According to GGA-PBEsol, InGa5P6 (space group P3m1, No. 156) has an electron effective mass of 0.16 m_e.
According to PW91, TiSnBa2Se6 (space group Pmm2, No. 25) (remark: doubtful: it includes the strain energy of another functional's geometry) has a formation energy of -1.3 eV/atom.
According to SevenNet-l3i5 (machine-learned potential), TiZrPb2O6 (space group Pmm2, No. 25) (+3.6% equibiaxial strain in (001), other strain components zero) has an energy relative to the unstrained cell of 29.18 meV/atom and a mean in-plane stress, positive in tension of 8.222 GPa.
According to optB88-vdW, Mo2W2S3Se5 (space group P3m1, No. 156) has a volume of 20 Å³/atom.
At the MACE-MPA-0 (machine-learned potential) level, HfZnSi2O7 (space group C2, No. 5) shows a volume of 12 Å³/atom.
According to PW91, TaTiO4 (space group I-4m2, No. 119) has a magnetic moment of 0.1 μB/atom.
At the PBE0 level, GaLiBr4 (space group Cmmm, No. 65) shows a calculated band gap of 3.0 eV.
According to GGA-PBEsol, Cd2Au3 (space group C2/m, No. 12) (under uniaxial strain of -0.5% in the [010] direction) has a lattice constant a of 9.172 Å, a lattice constant b of 4.127 Å, a lattice constant c of 6.514 Å, a density of 15.11 g/cm³, a mean distance to the nearest neighbour of 2.881 Å and a shortest distance from Cd to its first shell of neighbours of 2.881 Å.
At the rSCAN level, Al4CdO7 (space group C2/c, No. 15) (ε = +2.4% along [100], all other strain components zero) (remark: doubtful) shows a hole mass (harmonic mean over directions) of 1.595 m_e.
According to GGA-PBEsol, ZnCdO2 (space group P3m1, No. 156) (ε = +1.5% along [0001], all other strain components zero) has an energy relative to the unstrained cell of 1.734 meV/atom and a uniaxial stress, positive in tension of 2.936 GPa.
At the rev-vdW-DF2 level, Ta2Si4C5 (space group R-3m, No. 166) (remark: doubtful: it includes the strain energy of another functional's geometry) shows a formation energy of -0.1 eV/atom.
At the HSE level, wurtzite CdS shows a calculated band gap of 2.1 eV. In the lab, it shows a band gap of 2.42 eV (wurtzite, at Γ).
According to GGA-PBEsol, Cu4Au3 (space group Imm2, No. 44) (+1% (001) biaxial strain) has a lattice constant a of 2.796 Å, a lattice constant b of 3.508 Å, a lattice constant c of 19.86 Å, a density of 14.40 g/cm³, a mean distance to the nearest neighbour of 2.581 Å and a shortest distance from Cu to its first shell of neighbours of 2.457 Å.
At the GGA-PBE level, AlSbO4 (space group P3121, No. 152) (under 1.5 GPa pressure) shows a calculated smallest direct gap of 2.656 eV.
According to HSE06@PBE, Mg2BrCl3 (space group C2/m, No. 12) has a calculated band gap of 6.5 eV.
According to PBE+SOC, B1 RbBr (under 3 GPa pressure) has a hole mass (harmonic mean over directions) of 1.144 m_e.